Simulation summary

Compound  Case  Method  Remark  Shortest bond length Ru-Ru [Å]  Longest bond length Ru-Ru [Å]  Bond length Ru-O (to the adsorbate) [Å]  Bond length Ru-C (to the adsorbate) [Å]
0.25 ML O(hcp)/Ru(0001)-(2×2)  surface Ru atom (bonded to 9 Ru, and to O and C of the adsorbate; 1.2 Å below the adsorbate-free surface's top heavy atom) beside intact adsorbed COS, coverage 0.99 × 10¹⁴ cm⁻²  r²SCAN+rVV10  partly dissociated, with a bond stretched by over 18%; at best metastable, as a reacted form is lower  2.57  2.76  2.26  2.45